Calculated properties

According to r2SCAN, Zr4Os2In5 (P2/m) has a heat of formation of -0.42 eV atom⁻¹.